DFT results

Crystal & Symmetry & Case & Theory & Remark & Result \\
\hline
tetragonal CsO2 (100) & I4/mmm & slab thickness = 11.2 Å & PBE+D3 & - & vacuum work function 3.70 eV \\
Ruddlesden–Popper Sr3Ti2O7 & - & point defect Y_Sr (12-fold site), 1 of 6 replaced & DFT-PBE & doubtful: the moment doesn't fit the electron count, so bands are partly filled on this k-mesh & cell spin magnetic moment 0.727 μ_B; maximum spin magnetic moment on a single atom 0.124 μ_B \\
ZrC & - & (001) slab, t ≈ 9 Å, outermost Zr atoms replaced with Hf & DFT-PBE & - & mean nearest-neighbor separation 2.291 angstrom; thickness between the outermost atoms 7.040 angstrom; shortest interatomic distance between a substituted site and the remainder of the film 2.236 angstrom \\
cubic perovskite BaSnO3 & - & point defect Fe_Sn, 25% Fe doping & DFT-PBEsol & - & unit-cell edge length a 4.089 angstrom; average bond length at the dopant site (6 nearest neighbors) 1.982 angstrom; relative change in volume per atom -3.330 % \\
Ga2TeSe & - & 2D sheet & PBE0@PBE & - & calculated energy gap 2.67 eV \\
MnFePtNi & P4mm & (110) surface, 5.7 Å film & DFT-r2SCAN & - & vacuum work function 4.63 eV \\
A15 Cr3Pt & - & neutral point defect Cr_Pt, calculated in a cell of 32 atoms & DFT-PBEsol & doubtful & cell spin magnetic moment 0.272 μ_B \\
SnGeO4 & P2/c & neutral point defect V_Ge, 24-atom simulation cell, with respect to the elemental phases & SevenNet-l3i5+D3(BJ) (machine-learned potential) & - & defect formation enthalpy ΔHf 11.77 eV \\
TaNbWC3 & Imm2 & - & PET-MAD-S 1.6 (machine-learned potential) & - & heat of formation -0.41 eV/atom \\
BaCd2P2 (10-11) & P-3m1 & slab thickness = 3.4 Å & DFT-r2SCAN & - & EA 2.39 eV \\
In3PAsSb & P3m1 & - & DFT-PBE & - & incompressibility 46 GPa \\
Sn2HfGeN4 & Cm & - & PW91 & doubtful: it includes the strain energy of another functional's geometry & heat of formation -0.29 eV/atom \\